## α-cristobalite SiO2(101) with 4.9 single silanols per nm², band of the Hf-Cl stretch of Cl bonded to Hf (2 modes per cell) at the reacting site after the step O-HfCl3* + H2O2 → O-HfCl2(OOH)* + HCl (earlier: HfCl4 binds at O-H and loses Cl as HCl), 1.6 nm² cell
GGA-PBEsol results
remark: not checked against measurements; the product may have lower forms; less sure, as it couples to atoms that were held; rough, from few k-points
absolute IR intensity A per cell (E ∥ surface, both directions summed): 70 km/mol